Q: What does PBE0 give for CsYO2 (space group P63/mmc)?
A: The electronic band gap at the PBE0 level is 4.98 eV.

Experiment gives BaTiO3 (tetragonal, P4mm) a band gap of 3.3 eV.
Q: What does PBE0 give for rhombohedral BaTiO$_{3}$?
A: The electronic band gap at the PBE0 level is 4.73 eV.